Formula	Symmetry	System	Functional	N(E) within ~0.4 eV of E$_{F}$ [states/eV per atom]
Y$_{6}$Ge$_{2}$SnSe$_{3}$	P$\bar{1}$	Sb-on-Ge substitution, 1 of 6 replaced	DFT-r2SCAN	0.187